Crystal  Symmetry  System  Functional  Remark  Result
tetragonal B1 Ca1 N3 Sr2  P4/mmm  (101) face, outermost layer a half layer of Ca, subsurface Sr  r²SCAN  -  outer atoms move out from slab middle (Ca) -0.20 Å
monoclinic Al1 B2 Bi1 O6  C2  (10-1) face, outermost layer O, subsurface O and O  r²SCAN  -  surface energy 0.9 J/m²
Zr2Ga3  Fdd2  neutral Ga vacancy, site 16b at 0.07 0.12 0.51, Ga-rich  r²SCAN  -  unrelaxed formation energy 2.37 eV; change of net moment 0.0 μB
monoclinic Ca1 O6 V2  C2/m  v_O defect, site 4i at 0.09 0 0.73  r²SCAN with HSE06 band edges  further charges may be stable  unpaired electrons (charge +2) 0.00; unpaired electrons (charge +1) 1; unpaired electrons (charge 0) 0.00
monoclinic B1 Na3 S3  C2/c  (001) face, outermost layer a half layer of Na, subsurface BS3, from the bulk band edges  r²SCAN  -  electron affinity 1.0 eV
orthorhombic Cd1 S1 Te4 Zn4  Imm2  F_S defect  r²SCAN+rVV10 with HSE06 band edges  -  zero phonon line (electron capture at charge 0) 1.09 eV; relaxation energy (electron capture at charge 0) 0.68 eV; mean phonon energy (electron capture at charge 0) 16 meV; lower bound on the Huang Rhys factor (electron capture at charge 0) 42.8; classical barrier to nonradiative capture (electron capture at charge 0) 0.06 eV
orthorhombic Ca1 In2 Pd1  Cmcm  dilute limit of Mg doping  r²SCAN  it replaces In; with a chemical potential of -0.55 eV for the replaced atom  heat of solution from its element -0.30 eV
skippenite (Bi2TeSe2)  -  V_Se defect  HSE06  -  transition level above valence band (+2/0) 0.96 eV; transition level below conduction band (+2/0) 0.24 eV
monoclinic F5 Li1 Ti1  C2/c  Li_i defect  r²SCAN with HSE06 band edges  further charges may be stable; Its formation energy is below zero at every Fermi level, so either the crystal takes up this defect in bulk, or a competing phase that would limit it isn't listed  unpaired electrons (charge +1) 0.00; unpaired electrons (charge 0) 1
double perovskite Cs2NaErCl6  -  Cl_i defect, in the growth that favours it most  r²SCAN+rVV10 with HSE06 band edges  -  formation energy with Fermi level in mid gap 0.89 eV
β-Ga2O3  C2/m  Li_i–C_O center  HSE06  the host may rearrange around C_O–Li_i(+3)  net spin moment (charge +3) 0 μB
orthorhombic B1 Na2 O3 Rb1  Pmmn  F_O defect, site 2b at 0.25 0.75 0.96  r²SCAN with HSE06 band edges  -  zero phonon line (hole capture at charge 0) 4.00 eV; relaxation energy (hole capture at charge 0) 2.83 eV; mean phonon energy (hole capture at charge 0) 75 meV; lower bound on the Huang Rhys factor (hole capture at charge 0) 37.7; classical barrier to nonradiative capture (hole capture at charge 0) 0.12 eV; emission peak if radiative (hole capture at charge 0) 1.17 eV